Calculated properties

formula & symmetry & case & method & result \\
\hline
w-BN (101̄0) & - & 11.0 Å thick film & PBEsol & avg. NN distance r_NN 1.510 Å; z_max − z_min of the slab's atomic positions 9.417 Å; shortest nearest-neighbor distance 1.391 Å \\
Sn₂HfSSe₅ & Cm & atomically thin sheet, 1-layer-thick film & PBE+D3(BJ) & avg. NN distance r_NN 2.663 Å; separation of the outermost nuclei along the surface normal 3.239 Å; unit-cell edge length a 3.765 Å; cell length b 19.67 Å \\
TiSi2-type TiGe₂ (001) & - & 8.8 Å thick film & PBE & avg. NN distance r_NN 2.620 Å; z_max − z_min of the slab's atomic positions 6.796 Å; shortest nearest-neighbor distance 2.583 Å \\
BPC₂ & - & slab model of the (110) surface, thickness ≈ 11 Å, indexed as {112} in the underlying tetragonal cell, Ga substituted for the outermost B & PBEsol & avg. NN distance r_NN 1.679 Å; separation of the outermost nuclei along the surface normal 12.41 Å; minimum distance d_min from a substitution site to any atom in the rest of the slab 2.212 Å \\
zinc-blende ZnSe (110) & - & 8.0 Å thick film & PBEsol & avg. NN distance r_NN 2.394 Å; z_max − z_min of the slab's atomic positions 6.363 Å; shortest nearest-neighbor distance 2.384 Å \\
Li5Mg & P-6m2 & (11-20) surface, 9.2 Å film & PBEsol & avg. NN distance r_NN 2.991 Å; z_max − z_min of the slab's atomic positions 8.027 Å; shortest nearest-neighbor distance 2.954 Å \\
ordered PtCd₀.₅Zn₀.₅ & - & slab model of the (110) surface, around 8 angstroms thick, outermost cadmium swapped out for indium & PBEsol & avg. NN distance r_NN 2.656 Å; separation of the outermost nuclei along the surface normal 6.712 Å; minimum distance d_min from a substitution site to any atom in the rest of the slab 2.848 Å \\
PtSrAs (112̄0) & P6₃/mmc & 4.2 Å thick film & LDA & avg. NN distance r_NN 2.586 Å; z_max − z_min of the slab's atomic positions 3.052 Å; shortest nearest-neighbor distance 2.379 Å \\